DFT results

compound & symmetry & method & colour parameter L* & a* & b* value & C* \\
\hline
CuLa2N2F2 & I4/mmm & r²SCAN & 43 & 9 & 0.00 & 9 \\